Calculated properties

Ta2W2VC5 [I4/mmm, #139], neutral O_i defect, 50-atom cell | r2SCAN+D3(BJ)-ATM (remark: doubtful: the cells may differ in a second way, such as a distortion that only some of them made, so their differences needn't come from the stated change) | density of states within about 0.4 eV of the Fermi energy: 0.408 states/eV per atom